Simulation summary

rev-vdW-DF2 run on Ir(111) (clean surface), ordered monolayer of the carboxylic acid C9H18O2 (R-COOH → RCOO* + ½ H2, R = octyl), 5.24 molecules per nm², 1 per cell finished: number of tail bonds in the gauche conformation = 0 per cell, mean number of adsorbate–substrate bonds = 2 per molecule, average O(molecule)–Ir(surface) bond distance = 2.11 Å
r²SCAN-D4/SMD//B3LYP-D4 run on H2O2-mediated oxidation of the SiGe model compound Ge(GeH3)(SiH3)2–H at the Ge–H bond in water, 3 further explicit waters, etchant at 1 mol/L, one-step oxidation (remark: this method missed its lab check; the change with temperature is unreliable; B3LYP-D4 and ωB97M-V disagree, so the saddle may be misplaced; ωB97M-V's barriers for Ge and SiGe are far above those from measured etch rates) finished: log10(k_Eyring/s⁻¹) per bond at 80 °C with 1 mol/L etchant = -1.2
r2SCAN run on tantalum trialuminide [I4/mmm], D022 structure, in shear on (001) along [010], other stresses relaxed (remark: not checked against measurements; in r2SCAN an instability sets in before the peak) finished: engineering shear strain at peak shear stress = 30 %
r²SCAN+rVV10//rev-vdW-DF2 run on reaction AlH2* + CuI* → AlH2I* + Cu* on Cu(111) (remark: the same calculation in rev-vdW-DF2 missed its lab check) finished: ΔE‡ from the separately adsorbed reactants = 0.13 eV
r2SCAN run on amorphous In-Zn mixed oxide with a molar In-to-Zn ratio of 2:1, O atom (bonded to 3 In; to 4 In without the defect; 2.43 Å from the defect) at an O vacancy holding one H (charge +1; as H on metal; the missing O was bonded to 4 In; nearest metals In at 2.1 Å, In at 2.2 Å, In at 2.4 Å, In at 2.8 Å and Zn at 3.7 Å) (remark: such values missed their lab check; a learned potential made the glass; the structure isn't a minimum in HSE06) finished: ¹⁷O C_Q = 5.12 MHz, quadrupolar asymmetry parameter η_Q = 0.48
r²SCAN+rVV10 run on hydroxylated α-Al2O3(0001), with 15.3 bridging OH per nm², surface O atom (bonded to 2 Al, and to Ga of the adsorbate; accepting an H bond from O; 0.1 Å above the adsorbate-free surface's top heavy atom) beside the adsorbed product of the step O-H* + Ga2Cl6 → O-Ga2Cl5* + HCl, coverage 0.73 per nm² (remark: the product may have lower forms) finished: minimum bond distance r_min(O–Al) = 1.79 Å, largest bonded O–Al distance = 1.97 Å, oxygen–gallium bond distance to the adsorbate = 1.81 Å, hydrogen-bond distance to the H of the donor O–H group = 2.28 Å
r2SCAN run on amorphous In-Ga mixed oxide with a molar In-to-Ga ratio of 2:1, O atom (bonded to 4 In; to 3 In and 1 Ga without the defect; 1.98 Å from the defect) at an O vacancy holding one H (charge +1; as H on metal; the missing O was bonded to 4 In; nearest metals In at 2.0 Å, In at 2.3 Å, In at 2.4 Å, In at 2.5 Å and In at 3.3 Å) (remark: not checked against measurements; a learned potential made the glass; includes a lasting rearrangement of the glass; without the cell's charged background, about 0.2 eV higher per unit of positive charge; with the core hole its sign may differ) finished: initial-state O 1s binding energy relative to the average for oxygen in the defect-free film = -0.09 eV, initial-state chemical shift of the O 1s XPS binding energy from the same atom's defect-free value = -0.06 eV
r²SCAN+rVV10 on rescaled r²SCAN geometries run on iridium dioxide [P4_2/mnm], sulfur diffusing interstitially, at rest S takes a site of O and pushes that atom out (remark: not checked against measurements) finished: activation energy for migration along [001] neglecting zero-point energy = 1.37 eV, migration energy E_m along [001] including r2SCAN ZPE = 1.31 eV
HSE06 on r²SCAN geometries run on In-Ga-Zn oxide (amorphous, 5:1:3 metal atomic ratio), O atom (bonded to 2 In and 1 Zn; 3.96 Å from the defect) at an O vacancy holding two H (charge 0; as two H on metals; the missing O was bonded to 2 In and 2 Zn; nearest metals In at 2.1 Å, Zn at 2.3 Å, In at 2.4 Å, Zn at 2.6 Å and Zn at 3.7 Å) (remark: such values missed their lab check; a learned potential made the glass) finished: ¹⁷O C_Q = 5.42 MHz
ωB97M-V//r²SCAN+rVV10 run on SiO2(101) surface (α-cristobalite) bearing 4.9 OH/nm² as single silanols, reaction Ni(CO)4 → Ni(CO)3* + CO (neutral ligand's displacement), 1.63 nm² cell (remark: not checked against measurements) finished: forward reaction barrier from the adsorbed state = 0.98 eV, saddle-point energy relative to the separated reactants = 0.48 eV, ΔE‡_rev (adsorbed products) = 0.04 eV, effective energy barrier including the desorption step (largest climb from any state to any later state) = 1.10 eV
r2SCAN run on In2O3 in the amorphous state, 11 non-hydroxyl O atoms (those within 4 Å of the defect) at interstitial H (charge +1; as a hydroxyl; nearest metals In at 2.6 Å, In at 2.7 Å, In at 3.1 Å, In at 3.3 Å and In at 3.4 Å) (remark: not checked against measurements; a learned potential made the glass; includes a lasting rearrangement of the glass; without the cell's charged background, about 0.2 eV higher per unit of positive charge) finished: mean O 1s ΔBE (initial state, same atoms, defective minus defect-free) = -0.04 eV
RPBE//r²SCAN+rVV10 run on GaF3(01-12) slab at its fivefold-coordinated site, ligand transfer F* + SiCl4 → Cl* + SiFCl3, which hands Cl to a top Ga atom (originally bonded to 5 F; already with 1 Cl in place of as many F), 2.01 nm² cell (remark: r2SCAN+rVV10 missed its lab check on barriers; a higher saddle may lie on the way; other bonds change too; the ligand ends on another atom; the saddle covers only a later part of the step) finished: overall activation barrier including product desorption (maximum energy increase from any state to a subsequent one) = 0.91 eV
r²SCAN+rVV10 run on cation-codoped polar orthorhombic HfO2 containing Mg (3.12% of cation sites) and Nb (6.25% of cation sites), stress-free, one quasi-random Hf29Nb2MgO64 cell (remark: not checked against measurements) finished: unit-cell edge length a = 5.225 Å, b = 5.004 Å, lattice parameter c = 5.035 Å
r2SCAN run on In-Ga-Zn oxide (amorphous, 2:1:3 metal atomic ratio), O atom (bonded to 2 In and 2 Zn; 2.88 Å from the defect) at interstitial H (charge +1; as a hydroxyl; nearest metals In at 2.7 Å, In at 2.8 Å, Zn at 2.8 Å, Zn at 2.8 Å and Ga at 3.1 Å) (remark: such values missed their lab check; a learned potential made the glass; includes a lasting rearrangement of the glass) finished: ¹⁷O C_Q = -3.74 MHz, quadrupolar asymmetry parameter η_Q = 0.38
RPBE on rescaled r²SCAN geometries run on Ni2Al3 [P-3m1], freestanding 0.61-nm-diameter nanowire oriented along the [10-10] direction, 15 atoms per repeat, as Al9Ni6 finished: g(E_F), electronic density of states per atom at the Fermi level = 0.272 states/(eV atom)
HSE06 run on monoclinic ZrO2 [P21/c], Nb on Zr's site next to Si on Zr's site, charge 0, spin 1/2, about C1 symmetry, nucleus: Si with 4 O at 1.64 to 1.72 Å, part of the defect, 3.8 Å from the atom with the most spin finished: site spin magnetisation (Voronoi-cell integration) = 0.001 electrons
PBEsol run on hydroxylated hexagonal La2O3(0001), with 10.0 OH per nm², band of the bend of OH bonded to Hf and two La (the 4th highest in wavenumber of 4 such; one mode per cell) at the reacting site before the step O-HfCl3* + H2O → O-HfCl2(OH)* + HCl (earlier: HfCl4 binds at O-H and loses Cl as HCl), 1.2 nm² cell (remark: not checked against measurements; one of several forms of this termination; less sure, as it couples to atoms that were held; rough, from few k-points) finished: infrared band strength per cell, summed over the two in-plane axes = 120 km/mol
TASK run on V_S near the h-BN/1L-MoS2 interface, 1.5 Å into the monolayer MoS2 from interface 1 (remark: one site in one model; shallow levels aren't counted; the defect moves or rebonds away from this site; includes a wider rearrangement of the stack; a broken-symmetry spin state) finished: stable defect charge at E_F = E_V of 1L-MoS2 = 0.00 e, charge state with the lowest formation energy for E_F at the CBM of ML MoS2 = -1 e
transition-state theory with Eckart tunneling on ωB97M-V//ωB97X-D3(BJ) run on gas-phase silyl group transfer between VCl4 and SiH2Cl2 producing V(SiHCl2)Cl3 and HCl (remark: not checked against measurements; spin-contaminated) finished: log10 k at 100 °C (high-pressure limit, k in cm³ molecule⁻¹ s⁻¹) = -36.3, log10 k at 200 °C (high-pressure limit, k in cm³ molecule⁻¹ s⁻¹) = -31.6, log10 k at 300 °C (high-pressure limit, k in cm³ molecule⁻¹ s⁻¹) = -28.5, log10 k at 400 °C (high-pressure limit, k in cm³ molecule⁻¹ s⁻¹) = -26.3
rev-vdW-DF2 run on the reaction Ta((CH3)3CN)(N(CH3)2)N* + H* → Ta((CH3)3CN)N* + HN(CH3)2* on N-terminated ε-TaN(10-11) (remark: the saddle is only one stage's, and another may be higher; DFT didn't follow the whole path) finished: r(Ta···N) of the scissile bond in the transition structure = 3.43 Å, forming N-H bond distance at the TS = 1.03 Å, transition-state imaginary-mode wavenumber with immobile slab atoms, sign dropped = 175 cm^-1, net atomic Bader charges summed over the adsorbate in the transition state = -0.45 e, ΔE_ZPE‡ for the forward reaction = 0.11 eV
HSE06 run on missing As atom near the interface of an Al2O3 film on In0.5Ga0.5As(110), 0.6 Å into the In0.5Ga0.5As from interface 1, the upper (110) face of In0.5Ga0.5As against Al2O3, at a site bonded to 1 Al + 2 Ga + 1 In (remark: one site in one model; one charge is only metastable; this method missed its lab check; includes rebonding) finished: total mass-weighted displacement, +3/+1 = 16.2 amu^½ Å
r²SCAN ΔSCF on r²SCAN+rVV10 geometries run on adsorbate-free Al (111) facet, surface Al atom (bonded to 7 Al, and to F of the adsorbate; 0.3 Å above the adsorbate-free surface's top heavy atom) beside intact adsorbed WF6, coverage 0.91 per nm² (remark: its lab check passed, but had no case like this; partly dissociated, with a bond stretched by over 18%; at best metastable, as a reacted form is lower) finished: Al 2p3/2 binding energy (referenced to the Fermi level, calibrated to one measured line) = 73.23 eV, Al 2p3/2 binding energy shift relative to the substrate peak = 0.58 eV, Al 2p3/2 core-level shift excluding final-state screening, relative to the same line of the substrate = 0.46 eV, ΔBE_final(Al 2p3/2) vs. substrate peak = 0.12 eV
r²SCAN+rVV10 run on bare Si(100), with buckled dimers (p(2×2)), band of the rock of CH3 bonded to N (mixed with the antisymmetric N-C stretch of CH3 bonded to N; the 3rd highest in wavenumber of 3 such; 2 modes per cell) at the reacting site after the step HfCp(NMe2)3 → Hf(C5H5)(NMe2)2* + NMe2*, 1.2 nm² cell (remark: the product may have lower forms) finished: relative contribution of the named vibration to the band = 69 %
LAK on r²SCAN geometries run on amorphous Ga-Zn mixed oxide with a molar Ga-to-Zn ratio of 1:2, O atom (bonded to 4 Zn; 2.72 Å from the defect) at an O vacancy holding one H (charge +1; as H on metal; the missing O was bonded to 4 Zn; nearest metals Zn at 1.7 Å, Zn at 1.9 Å, Zn at 2.1 Å, Zn at 2.4 Å and Zn at 3.4 Å) (remark: such values missed their lab check; a learned potential made the glass) finished: ¹⁷O C_Q = 3.30 MHz
r²SCAN on HSE06 geometries run on wurtzite aluminum nitride, Ni_Al center, charge +1, spin 1, about C3v symmetry, nucleus: N with 4 Al at 1.89 to 1.90 Å, 4.76 Å from the atom with the most spin, mean of 3 alike (remark: may be spin-contaminated; in a test radical the isotropic part was over 25% off the all-electron value) finished: a_iso(¹⁴N) = -0.25 MHz, ¹⁴N anisotropic hyperfine constant b (A∥ = a + 2b) = -0.38 MHz
HSE06 ΔSCF on r²SCAN+rVV10 geometries run on amorphous InGaZnO4 surface at a coverage of 6.9 OH per nm², surface O atom (bonded to Ga, and to Zr of the adsorbate; 0.3 Å below the adsorbate-free surface's top heavy atom) beside the adsorbed product of the step O-H* + O-Zr(C5H5)(NMe2)2* → (O)2Zr(C5H5)(NMe2)* + HNMe2 (earlier: ZrCp(NMe2)3 binds at O-H and loses NMe2 as HNMe2), coverage 0.86 per nm² (remark: its lab check passed, but had no case like this; one small patch, and a learned potential made the glass; the surface is metastable, as it has a lower form; the product may have lower forms) finished: E_B(O 1s) (adsorbate-free surface E_vac = 0, calibrated to one experimental line) = 534.44 eV, O 1s binding energy shift relative to the substrate peak = -0.10 eV
PBEsol run on NH2/NH-terminated β-Si3N4(0001) (6.0 NH2 nm⁻², 6.0 NH nm⁻²), band of the bend of NH bonded to two Si (the 4th highest in wavenumber of 4 such; one mode per cell) at the reacting site after the step N-H* + SiCl4 → N-SiCl3* + HCl, 1.5 nm² cell (remark: not checked against measurements; the product may have lower forms) finished: infrared intensity I_⊥ (per cell, field perpendicular to the surface plane) = 4.6 km/mol
HISS run on •N≡Ga2Al dangling bond with an added F, near the interface of Si3N4 on polar-face Al0.25Ga0.75N, 1.1 Å into the Al0.25Ga0.75N from interface 2, the N face, (000-1), of Al0.25Ga0.75N against Si3N4 (remark: one site in one model; the site was built around H, so may be tight; a lower structure may be missing; a nearby site is lower; a lower state of another sort isn't counted; not checked against measurements) finished: E_bind of F (isolated-atom reference, positive = stable against loss of the atom), same charge 0 with and without the atom = 2.51 eV, F binding energy E_b (free-atom reference, E_F at the Al0.25Ga0.75N VBM, positive = bound) = 2.51 eV
r²SCAN+rVV10 run on rock-salt MgO with 4 Ba for Mg in 16 formula units, one quasi-random cell, stress-free, space group P1, pseudocubic axes a ≤ b ≤ c (remark: not checked against measurements; the rock-salt cell is probably only metastable; the rock-salt cell is partly reconstructed; includes local shifts around the defects) finished: average polar displacement of Mg along a = 0.081 Å, mean polar displacement Δ_Mg along b = 0.260 Å, average polar shift of Mg in the c direction = 0.213 Å
r2SCAN run on polar orthorhombic (Pca21) Hf0.5Zr0.5O2 with Sr on 6.25% of the cation sites and Nb on 12.5% of the cation sites, stress-free, one quasi-random Hf13Zr13Nb4Sr2O64 cell, uniform polarization reversal with the polar and spacer layers swapping roles (remark: not checked against measurements; another path to the same state is lower) finished: polarization reversal barrier = 38.1 meV per formula unit
LAK + Landauer transport run on Ti substituting for Al at the Σ3 (112)[1-10] symmetric tilt grain boundary of L1₂ Al3Sc, 0.61 solute atoms per nm² (remark: the same calculation in r2SCAN missed its lab check on pure metals' clean boundaries; may not be converged) finished: solute-induced increase in specific grain boundary resistance = -0.040 fΩ m², specific resistance (resistance × area) = 1.74 fΩ m², average reflection probability R = 49.3 %, specific Landauer conductance (per unit area) = 0.2843 ×10¹⁵ S/m²
r2SCAN run on 4H-silicon carbide, N_C-V_C, on the hexagonal site of C and the quasi-cubic site of C, net spin 0 μB at charge +1 and 1 μB at charge 0, in a metastable form at charge +1 finished: offset ΔQ of the potential energy curve minima for charge states +1 and 0 = 1.63 amu^½ Å, maximum atomic displacement between charge states +1 and 0 = 0.22 Å